First-principles data

crystal; space group; system; method; remark; isotropic ¹⁷⁷Hf hyperfine coupling a [MHz]; axial ¹⁷⁷Hf hyperfine coupling b (A∥ = a + 2b) [MHz]
monoclinic HfO2; P21/c; F on O's site next to N on O's site, charge +1, spin 1/2, on the O site with 3 Hf at a mean 2.08 Å and the O site with 3 Hf at a mean 2.08 Å, about C1 symmetry, nucleus: Hf with 6 O at 2.03 to 2.24 Å and 1 N at 2.18 Å, 2.18 Å from the atom with the most spin; r2SCAN on HSE06 geometries; "this charge is never the stable one; the isotropic part lacks core polarization"; -21.1; -0.55